formula  system  theory  remark  force constant k of the Y–N stretch (3 nearest N atoms) [eV/Å²]  spring constant along the line from yttrium to the 4th closest nitrogen atom [eV/Å²]
indium nitride (InN)  Y_In defect, zero net charge  DFT-PBEsol  the host's gap nearly or wholly closes in this functional  7.9  7.2